First-principles data

Calculations on the amorphous Ga0.9Ta0.1O1.6/Ge insulator-semiconductor interface with r2SCAN with hybrid band edges (remark: a learned potential made the glass; this method failed its lab check) yield an electron barrier of 0.684 eV and a hole barrier of 3.696 eV.

With r2SCAN with HSE06 band edges, we obtain for the ZrPd3/c-BN(001) metal-semiconductor junction (remark: this method failed its lab check) an electron barrier of 3.63 eV and a hole barrier of 2.15 eV.

Calculations on the Tb/CdTe(001) metal-semiconductor junction with r2SCAN with HSE06 band edges (remark: this method failed a lab check: a barrier's change between two contacts on one III–V crystal; this method failed a lab check: a barrier's change between two nitrides or other such compounds on Si or Ge; 4f levels left out) yield an electron barrier of 0.12 eV and a hole barrier of 1.13 eV.

Calculations on the P4_2/mnm IrO2(100)/P-43m Cu3VS4(110) contact with r2SCAN+rVV10 with HSE06 band edges (remark: this method failed a lab check: a barrier's change between two metals on one substrate) yield an electron barrier of 1.21 eV and a hole barrier of 0.80 eV.

With hybrid DFT (HSE06), we obtain for Zr substituting for Ti at the C49-TiSi2(010)/Si(001) interface (2D concentration of 1.69×10¹⁴ atoms per cm²) (remark: an idealized interface; the same calculation in r2SCAN failed its lab check) an electron barrier of 0.54 eV and a hole barrier of 0.61 eV.

With r2SCAN+rVV10 with HSE06 band edges, we obtain for P63/mmc Ta2AlC(0001) on P4/nmm SrHBr(001) (remark: this method failed a lab check: a barrier's change between two metals on one substrate) an electron barrier of 1.29 eV and a hole barrier of 3.48 eV.

Calculations on Pnma Pt3Ge2(001) on Pnnm FeP2(010) with r2SCAN+rVV10 with HSE06 band edges (remark: this method failed a lab check: a barrier's change between two metals on one substrate) yield an electron barrier of 0.33 eV and a hole barrier of 1.28 eV.

Calculations on AuZn on ZnO(000-1) with r2SCAN with HSE06 band edges (remark: this method failed its lab check) yield an electron barrier of 0.27 eV and a hole barrier of 2.23 eV.

With r2SCAN+rVV10 with HSE06 band edges, we obtain for Pbcn FeAl3Si2(100) on P-3m1 TiS2(0001) (remark: this method failed a lab check: a barrier's change between two metals on one substrate) an electron barrier of 0.23 eV and a hole barrier of 0.39 eV.

With r2SCAN+rVV10 with HSE06 band edges, we obtain for the R3m NiS(10-11)/P-42_1m BaS3(001) contact (remark: this method failed a lab check: a barrier's change between two metals on one substrate) an electron barrier of 1.37 eV and a hole barrier of 1.08 eV.

Calculations on the Rh2Si/Si(110) metal-semiconductor junction, with Cl segregated at the interface with r2SCAN with HSE06 band edges (remark: this method failed its lab check) yield an electron barrier of 0.33 eV and a hole barrier of 0.79 eV.

Calculations on a Ni(111) coating on polar orthorhombic hafnia-type ZrO2(110) with r2SCAN+rVV10 with HSE06 band edges yield an electron barrier of 2.26 eV. As measured, Ni on ZrO2 (cubic) has a Schottky barrier for electrons of 2.04 eV (single crystal, (001) face, yttria-stabilised, about 0.5 monolayer Al at interface, from gap 5.80 eV minus hole barrier, XPS).

Calculations on the P6_3/mmc Ti3SiC2(0001)/P-4m2 Ga2AsP(100) [zincblende (110)] contact with r2SCAN+rVV10 with HSE06 band edges (remark: this method failed a lab check: a barrier's change between two metals on one substrate) yield an electron barrier of 0.79 eV and a hole barrier of 0.97 eV.

Calculations on the Au3In/SiGe(110) metal-semiconductor junction with r2SCAN with HSE06 band edges (remark: this method failed its lab check) yield an electron barrier of 0.85 eV and a hole barrier of 0.19 eV.

With r2SCAN with HSE06 band edges, we obtain for RhSi on diamond(110) (remark: this method failed its lab check) an electron barrier of 4.23 eV and a hole barrier of 1.07 eV.

With r2SCAN with HSE06 band edges, we obtain for the Ti3AlC2/CdTe(001) metal-semiconductor junction (remark: this method failed its lab check) an electron barrier of 0.23 eV and a hole barrier of 1.01 eV.

With r2SCAN with hybrid band edges, we obtain for the amorphous Si0.7Al0.3O1.13N0.48/GaN insulator-semiconductor interface (remark: a learned potential made the glass; this method failed a lab check: barrier for electrons) an electron barrier of 2.974 eV.

With r2SCAN+rVV10 with HSE06 band edges, we obtain for the I4_1md NbAs(001)/Pnnm FeP2(101) contact (remark: this method failed a lab check: a barrier's change between two metals on one substrate) an electron barrier of 0.75 eV and a hole barrier of 0.86 eV.

With r2SCAN with HSE06 band edges, we obtain for the Rh2Si/AlN(0001) metal-semiconductor junction (remark: this method failed its lab check) an electron barrier of 2.76 eV and a hole barrier of 2.85 eV.

With r2SCAN+rVV10 with HSE06 band edges, we obtain for the Pm-3m SrHg(110)/Fddd InOF(100) contact (remark: this method failed a lab check: a barrier's change between two metals on one substrate) an electron barrier of -0.65 eV and a hole barrier of 3.79 eV.

Calculations on a V(110) coating on polar orthorhombic hafnia-type HfO2(110) with r2SCAN+rVV10 with HSE06 band edges yield an electron barrier of 1.51 eV.

With r2SCAN with HSE06 band edges, we obtain for Ta3B4 on BAs(110) (remark: this method failed its lab check) an electron barrier of 1.36 eV and a hole barrier of 0.40 eV.

Calculations on the NiBi2/AlN(000-1) metal-semiconductor junction with r2SCAN with HSE06 band edges (remark: this method failed its lab check) yield an electron barrier of 3.38 eV and a hole barrier of 2.23 eV.

Calculations on the I4/m Nb4N5(001)/F-43m InSb(110) contact with r2SCAN+rVV10 with HSE06 band edges (remark: this method failed a lab check: a barrier's change between two metals on one substrate) yield an electron barrier of -0.27 eV and a hole barrier of 0.35 eV.

With r2SCAN with HSE06 band edges, we obtain for the AgZn/4H-SiC(0001) metal-semiconductor junction (remark: this method failed its lab check) an electron barrier of 1.51 eV and a hole barrier of 1.62 eV.

With r2SCAN with hybrid band edges, we obtain for the amorphous Si0.9Ti0.1O1.71N0.19/GaN insulator-semiconductor interface (remark: a learned potential made the glass; this method failed a lab check: barrier for electrons) an electron barrier of 2.966 eV.

Calculations on TaC on diamond(001) with r2SCAN with HSE06 band edges (remark: this method failed its lab check) yield an electron barrier of 4.36 eV and a hole barrier of 0.94 eV.

With r2SCAN+rVV10 with HSE06 band edges, we obtain for the Pmmn Ag3Sn(100)/I-42d MgGeP2(110) contact (remark: this method failed a lab check: a barrier's change between two metals on one substrate) an electron barrier of 0.94 eV and a hole barrier of 1.14 eV.

Calculations on the MgLa/AlN(0001) metal-semiconductor junction with r2SCAN with HSE06 band edges (remark: this method failed its lab check) yield an electron barrier of 2.47 eV and a hole barrier of 3.14 eV.

Calculations on S impurity on a mixed (Ge,Si) site at the interface between NiSi0.5Ge0.5(10-1) and Si0.5Ge0.5(111) (2D concentration of 1.88×10¹⁴ atoms per cm²) with hybrid DFT (HSE06) (remark: another sort of site lies lower; an idealized interface; the same calculation in r2SCAN failed its lab check) yield an electron barrier of 0.37 eV and a hole barrier of 0.55 eV.

With r2SCAN with HSE06 band edges, we obtain for ScCu on InAs(110) (remark: this method failed its lab check) an electron barrier of -0.67 eV and a hole barrier of 0.92 eV.

Calculations on the Nb/CdS(10-10) metal-semiconductor junction with r2SCAN with HSE06 band edges (remark: this method failed a lab check: a barrier's change between two contacts on one III–V crystal; this method failed a lab check: a barrier's change between two nitrides or other such compounds on Si or Ge) yield an electron barrier of 0.05 eV and a hole barrier of 2.12 eV.